Calculated properties

Q: What does r²SCAN give for a Sc-for-Si substitution (Sc$_{\mathrm{Si}}$) in 3C-carborundum?
A: The nearest-neighbour Sc–C distance, charge state 0 is 2.11 Å and the magnitude of the Sc displacement from its lattice site for defect charge 0 is 0.10 Å.